DFT results

Task: estimate the rev-vdW-DF2 result for a 180°-rotated stack of monolayer MgCl₂ on monolayer PtS₂ with its registry midway between AbC AcB and AbC BaC (anion positions in capital letters, lowest plane first, strained to remove the lattice mismatch) (remark: not checked against measurements).
Answer: total energy minus that of the AbC AcB-stacked structure 12.78 meV per unit cell, vertical separation between the closest atomic planes of neighboring layers 3.182 angstrom and ΔV (top vacuum − bottom vacuum) 167.1 mV

Task: estimate the HSE06-D3(BJ) on r2SCAN+rVV10 geometries result for a bilayer of ZrSSe (S-Zr-Se from the bottom) on ZrS2 in AbC CbA stacking (sites lettered from the bottom, anions in capitals, strained to a common lattice) (remark: not checked against measurements; sensitive to the layer spacing, which this method didn't relax).
Answer: total energy minus that of the AbC AcB-stacked structure 99.41 meV per unit cell

Task: estimate the HSE06-D3(BJ) on r2SCAN+rVV10 geometries result for an antiparallel bilayer of CdI2-type ZnI2 midway between AbC AcB and AbC BaC stacking (sites lettered from the bottom, anions in capitals) (remark: not checked against measurements; sensitive to the layer spacing, which this method didn't relax).
Answer: total energy minus that of the AbC AcB-stacked structure 19.53 meV per unit cell

Task: estimate the rev-vdW-DF2 result for a PtSe₂-supported PtSSe layer (Se-Pt-S bottom to top) in the registry halfway between AbC AcB and AbC BaC (anion positions in capital letters, lowest plane first, strained to remove the lattice mismatch) (remark: not checked against measurements; sensitive to the choice of valence shells).
Answer: total energy minus that of the AbC AcB-stacked structure 26.49 meV per unit cell and vertical separation between the closest atomic planes of neighboring layers 3.027 angstrom

Q: What does HSE06-D3(BJ) on r2SCAN+rVV10 geometries give for SnSSe/PtSe₂ heterobilayer (top/bottom) in AbC/BaC stacking, upper layer Se-Sn-S bottom to top (anion positions in capital letters, lowest plane first, strained to remove the lattice mismatch) (remark: not checked against measurements; sensitive to the layer spacing, which this method didn't relax)?
A: The total energy minus that of the AbC AcB-stacked structure is -1.19 meV per unit cell.